the gas-phase reaction SiHCl3 → SiHCl2 + Cl was studied in CCSD(T)//PBE0-D3(BJ) (remark: not checked against measurements), where its reaction enthalpy at 298 K equals 457.2 kJ/mol.
the gas-phase reaction Al(N(CH3)2)(CH3)2 → Al(CH3) + N(CH3)3 was studied in optB88-vdW//PBE0-D3(BJ) (remark: not checked against measurements), where its reaction enthalpy at 298 K equals 247.2 kJ/mol.
the gas-phase reaction ZnH(OEt) → ZnH(OH) + C2H4 was studied in ωB97M(2)//PBE0-D3(BJ) (remark: not checked against measurements), where its reaction enthalpy at 298 K equals 49.8 kJ/mol.
Within ωB97M(2)//PBE0-D3(BJ), the gas-phase reaction Sn(dmap)2 + H2O → Sn(OH)(dmap) + Hdmap (dmap: 1-dimethylamino-2-propoxo) (remark: not checked against measurements) is found to have a reaction enthalpy at 298 K of 46.8 kJ/mol.
Within RPBE//PBE0-D3(BJ), the gas-phase reaction CH3CH(OH)CH2NCH2 → CH3CHOH + CH2NCH2 (remark: not checked against measurements) is found to have a reaction enthalpy at 298 K of 250.6 kJ/mol.
Within r²SCAN-D4//PBE0-D3(BJ), the gas-phase reaction Mo(acac)3 + NH3 → Mo(NH2)(acac)2 + Hacac (acac: acetylacetonato) (remark: not checked against measurements) is found to have a reaction enthalpy at 298 K of 162.4 kJ/mol.
the gas-phase silylation MoH2Cp2 + Si2H6 → MoH(SiH3)Cp2 + SiH4 was studied in r²SCAN-D4//ωB97X-D3(BJ) (remark: not checked against measurements), where its reaction enthalpy at 298 K equals -29.4 kJ/mol.
Within PBE0-D3(BJ)//ωB97X-D3(BJ), the gas-phase abstraction Ru(cymene)(tmm) + H → Ru(cyclo[C(CH(CH2)(CH3))CHCHC(CH3)CHCH])(tmm) + H2 (cymene: p-cymene, tmm: trimethylenemethane) (remark: the same calculation in ωB97M-V missed its lab check on transition metals' reaction enthalpies) is found to have a reaction enthalpy at 298 K of -6.8 kJ/mol.
Within ωB97M-V//PBE0-D3(BJ), the gas-phase reaction SiH2Me2 + HF → SiH2MeF + CH4 is found to have a reaction enthalpy at 298 K of -137.6 kJ/mol, a Gibbs energy of reaction at 298 K and 1 bar of -138 kJ/mol, a Gibbs energy of reaction at 500 K and 1 bar of -138 kJ/mol and a Gibbs energy of reaction at 700 K and 1 bar of -137 kJ/mol.
Within ωB97M-V//ωB97X-D3(BJ), the gas-phase ligand exchange Pt(MeCp)(CH3)3 + Al(CH3)2Cl → Pt(MeCp)(CH3)2Cl + Al(CH3)3 (remark: not checked against measurements) is found to have a reaction enthalpy at 298 K of 99.2 kJ/mol, a Gibbs energy of reaction at 100 °C and 1 bar of 102.5 kJ/mol, a Gibbs energy of reaction at 200 °C and 1 bar of 103.2 kJ/mol, a Gibbs energy of reaction at 300 °C and 1 bar of 103.9 kJ/mol and a Gibbs energy of reaction at 400 °C and 1 bar of 104.5 kJ/mol.
Within ωB97M-V//ωB97X-D3(BJ), the gas-phase abstraction Ru(CH3)Cp(CO)2 + H → Ru(CH2)Cp(CO)2 + H2 (remark: this method missed its lab check on transition metals' reaction enthalpies) is found to have a reaction enthalpy at 298 K of -15.3 kJ/mol, a Gibbs energy of reaction at 100 °C and 1 bar of -27.3 kJ/mol, a Gibbs energy of reaction at 200 °C and 1 bar of -30.8 kJ/mol, a Gibbs energy of reaction at 300 °C and 1 bar of -34.3 kJ/mol and a Gibbs energy of reaction at 400 °C and 1 bar of -38.0 kJ/mol.
the gas-phase reaction Al(CH3CH(CH2)CH3)F2 → AlHF2 + CH3C(CH2)CH3 was studied in PBE0-D3(BJ) (remark: not checked against measurements), where its reaction enthalpy at 298 K equals 121.8 kJ/mol and its reaction entropy at 298 K and 1 bar equals 160 J/(mol K).
Within r²SCAN-D4//PBE0-D3(BJ), the gas-phase reaction Ru(acac)3 + H2 → RuH(acac)2 + Hacac (acac: acetylacetonato) (remark: not checked against measurements) is found to have a reaction enthalpy at 298 K of 109.4 kJ/mol.
Within r²SCAN-D4//PBE0-D3(BJ), the gas-phase reaction SiMe2(OMe)2 + NH3 → SiMe2(NH2)(OMe) + MeOH (remark: not checked against measurements) is found to have a reaction enthalpy at 298 K of 52.4 kJ/mol.
Within ωB97M-V//PBE0-D3(BJ), the gas-phase reaction B(NEtMe)3 + NH3 → B(NH2)(NEtMe)2 + HNEtMe (remark: not checked against measurements) is found to have a reaction enthalpy at 298 K of 0.2 kJ/mol, a Gibbs energy of reaction at 298 K and 1 bar of -14 kJ/mol, a Gibbs energy of reaction at 500 K and 1 bar of -25 kJ/mol and a Gibbs energy of reaction at 700 K and 1 bar of -36 kJ/mol.
Within PW6B95-D3(BJ)//ωB97X-D3(BJ), the gas-phase formation of Al(NH2NH)F2 and HF from AlF3 and N2H4 by protonolysis is found to have a reaction enthalpy at 298 K of 62.7 kJ/mol.
Within ωB97M-V//PBE0-D3(BJ), the gas-phase reaction Ti(NEtMe)4 + H2S → Ti(NEtMe)3(SH) + HNEtMe (remark: not checked against measurements) is found to have a reaction enthalpy at 298 K of -40.6 kJ/mol, a Gibbs energy of reaction at 298 K and 1 bar of -49 kJ/mol, a Gibbs energy of reaction at 500 K and 1 bar of -57 kJ/mol and a Gibbs energy of reaction at 700 K and 1 bar of -64 kJ/mol.
Within ωB97M-V//ωB97X-D3(BJ), the gas-phase abstraction NbBr5 + H → NbBr4 + HBr (remark: this method missed its lab check on transition metals' reaction enthalpies) is found to have a reaction enthalpy at 298 K of -179.3 kJ/mol, a Gibbs energy of reaction at 100 °C and 1 bar of -199.8 kJ/mol, a Gibbs energy of reaction at 200 °C and 1 bar of -204.6 kJ/mol, a Gibbs energy of reaction at 300 °C and 1 bar of -209.0 kJ/mol and a Gibbs energy of reaction at 400 °C and 1 bar of -213.2 kJ/mol.
the gas-phase reaction In(NEtMe) → InH + MeN=CHMe was studied in r²SCAN-D4//PBE0-D3(BJ) (remark: not checked against measurements), where its reaction enthalpy at 298 K equals 135.7 kJ/mol.
the gas-phase reaction Ti(NMe2)4 + SiH4 → TiH(NMe2)3 + SiH3(NMe2) was studied in ωB97M-V//PBE0-D3(BJ) (remark: not checked against measurements), where its reaction enthalpy at 298 K equals 47.5 kJ/mol, its Gibbs energy of reaction at 298 K and 1 bar equals 39 kJ/mol, its Gibbs energy of reaction at 500 K and 1 bar equals 31 kJ/mol and its Gibbs energy of reaction at 700 K and 1 bar equals 22 kJ/mol.
Within PW6B95-D3(BJ)//ωB97X-D3(BJ), the gas-phase reaction HfCl4 + Si(OH)(NH2)3 → Hf(OSi(NH2)3)Cl3 + HCl (second reactant: a molecular model of a silanol on nitride; surface modeled: silicon nitride) (remark: not checked against measurements; the new group bends back onto the metal, which a surface may not allow) is found to have a reaction enthalpy at 298 K of -45.6 kJ/mol.
the gas-phase reaction cyclo[C(CH3)(SiCl3)CHCHCHCH] → cyclo[C(CH2)CHCHCHCH] + SiHCl3 was studied in RPBE//PBE0-D3(BJ) (remark: not checked against measurements), where its reaction enthalpy at 298 K equals 74.2 kJ/mol.
the gas-phase reaction Sn(iBu)Cl3 → SnHCl3 + Me2C=CH2 was studied in ωB97M(2)//PBE0-D3(BJ) (remark: not checked against measurements), where its reaction enthalpy at 298 K equals 120.8 kJ/mol.
Within CCSD(T)//PBE0-D3(BJ), the gas-phase reaction TiI4 + NH3 → TiI3(NH2) + HI (remark: not checked against measurements) is found to have a reaction enthalpy at 298 K of 58.4 kJ/mol.
Within PW6B95-D3(BJ)//ωB97X-D3(BJ), the gas-phase silylation Ti(CH3)Cl3 + Si2H6 → Ti(SiH3)Cl3 + SiH3CH3 (remark: not checked against measurements) is found to have a reaction enthalpy at 298 K of 1.6 kJ/mol.
Within PBE0-D3(BJ), the gas-phase reaction cymene → cyclo[C(C(CH2)(CH3))CHCHC(CH3)CHCH] + H2 (cymene: p-cymene) (remark: not checked against measurements) is found to have a reaction enthalpy at 298 K of 126.4 kJ/mol and a reaction entropy at 298 K and 1 bar of 123 J/(mol K).
the gas-phase protolysis AlCl3 + H2O2 → Al(OOH)Cl2 + HCl was studied in ωB97M-V//ωB97X-D3(BJ), where its reaction enthalpy at 298 K equals 2.2 kJ/mol, its Gibbs energy of reaction at 100 °C and 1 bar equals 6.4 kJ/mol, its Gibbs energy of reaction at 200 °C and 1 bar equals 7.3 kJ/mol, its Gibbs energy of reaction at 300 °C and 1 bar equals 8.1 kJ/mol and its Gibbs energy of reaction at 400 °C and 1 bar equals 8.8 kJ/mol.
the gas-phase reaction Zr(N(CH3)2)4 → Zr(N(CH3)2)3(CH3N) + CH3 was studied in PBE0-D3(BJ) (remark: not checked against measurements), where its reaction enthalpy at 298 K equals 334.6 kJ/mol and its reaction entropy at 298 K and 1 bar equals 172 J/(mol K).
Within PBE0-D3(BJ)//ωB97X-D3(BJ), the gas-phase reaction Si(CH3)3(N(CH3)2) + SiH(NH2)3 → SiH(CH3)3 + Si(NH2)3(N(CH3)2) (second reactant: a molecular model of a hydride on nitride; surface modeled: silicon nitride) (remark: not checked against measurements) is found to have a reaction enthalpy at 298 K of -15.0 kJ/mol.
Within PBE0-D3(BJ), the gas-phase reaction Pd(Me-amd)2 + H2O → Pd(OH)(Me-amd) + HMe-amd (Me-amd: N,N'-dimethylacetamidinato) (remark: not checked against measurements) is found to have a reaction enthalpy at 298 K of 136.4 kJ/mol and a reaction entropy at 298 K and 1 bar of 50 J/(mol K).
the gas-phase reaction Mo(MeCp)(CO)(NO) + HOSiH2OSiH2OH → MoH(OSiH2OSiH2OH)(MeCp)(CO)(NO) (second reactant: a molecular model of a pair of neighbouring silanols; surface modeled: silica) was studied in r²SCAN-D4//ωB97X-D3(BJ) (remark: not checked against measurements), where its reaction enthalpy at 298 K equals -142.8 kJ/mol.
the gas-phase reaction Zr(N(CH3)2)3Cp → Zr(N(CH3)2)2Cp + N(CH3)2 was studied in RPBE//PBE0-D3(BJ) (remark: not checked against measurements), where its reaction enthalpy at 298 K equals 277.6 kJ/mol.